HISS gives InGeSb2 in R-3m (remark: without LO-TO splitting) a top zone-centre optical mode of 132 cm^-1.
PET-MAD-S 1.6 (machine-learned potential) predicts that Cd2Zn3S3Te2 in R3m, #160 has a c44 of 18.18 GPa, a νH of 0.325, a polycrystalline longitudinal sound velocity of 4.038 km/s, an aggregate shear-wave velocity VS of 2.058 km/s and a Debye temperature (elastic) of 233.9 K.
PBEsol+D3 gives aluminum arsenate (AlAsO4) in Cmmm, #65 a conduction-band effective mass of 0.29 mₑ.
SevenNet-0 (machine-learned potential) predicts that TaVC in P31m has a lowest ω_opt(Γ) (< 0 if imaginary) of 86.87 cm^-1.
r²SCAN predicts that Ca2Pd3Zn in R-3m, #166 has an atomic volume of 18.6 Å3/atom.
LDA predicts that In2Al2SbAs3 in P-4m2, #115 (uniaxial strain ε = -1.5% along [001]) has an atomic volume of 26.1 Å3/atom.
LDA (VWN) predicts that Pt5S3Se5Te2 in P3m1, #156 has a density of states within about 0.4 eV of the Fermi energy of 0.300 states/eV per atom.
r²SCAN predicts that MnPb4 in Im-3m has a density of states within about 0.2 eV of the Fermi energy of 0.479 states/eV per atom, a spin polarisation in the vicinity of the Fermi level of 13.71 %, a Hill-averaged shear modulus GH of 17.03 GPa, a Young's modulus E in the Hill approximation of 45.11 GPa, a c11 of 76.80 GPa and a c12 of 25.86 GPa.
HSE06@PBE predicts that Rb2HgO2 in I4/mmm (-3% biaxial strain in the (110) plane, other dimensions held) has a computed smallest valence-to-conduction band gap at the same k-point of 3.811 eV.
HSE06 predicts that MgCdZn2S4 in Cm, #8 (+2.4% biaxial strain parallel to (001), zero out-of-plane strain) has a computed energy gap of 2.91 eV.
PBEsol predicts that Sn2HfSiO8 in Cmm2, #35 has an aggregate shear-wave velocity VS of 3.925 km/s and a Debye temperature (elastic) of 584.2 K.
r2SCAN+rVV10 gives Mg3PtSi3Ge2 in P-62m, #189 (using the Mg3PtGa3Ge2 cell parameters) a density of states within about 0.2 eV of the Fermi energy of 0.290 states/eV per atom.